Computed values

HISS run on Ga vacancy with added H near the interface of amorphous SiO2 on β-Ga2O3(-201), 2.5 Å into β-Ga2O3 from interface 1 (remark: one site in one model; a metastable level in HSE06; the same calculation in HSE06 missed its lab check) finished: transition level above valence band of β-Ga2O3 (-1/-2) = 2.58 eV